Computed values

* In2Sb4TeSe7 (Pm): rev-vdW-DF2 DOS near EF (about ±0.4 eV) 0.376 states/eV per atom, excess enthalpy over a mechanical mixture of R3̄m InSb₂Te₄ and R3̄m InSb₂Se₄ -3.381 meV per atom